Computed values

InGaZnO4 in the amorphous phase, O atom (bonded to 1 In and 2 Ga; 3.70 Å from the defect) at an O vacancy holding one H (charge +1; as H on metal; the missing O was bonded to 1 In, 2 Ga and 1 Zn; nearest metals Ga at 1.9 Å, Zn at 2.1 Å, In at 2.3 Å, Ga at 2.5 Å and Ga at 2.9 Å)
functional: r2SCAN
remark: not checked against measurements; a learned potential made the glass; without the cell's charged background, about 0.2 eV higher per unit of positive charge; with the core hole its sign may differ
initial-state chemical shift of the O 1s binding energy from its mean in the defect-free film: 0.55 eV
defect-induced initial-state shift in the O 1s binding energy of the same atom: 0.03 eV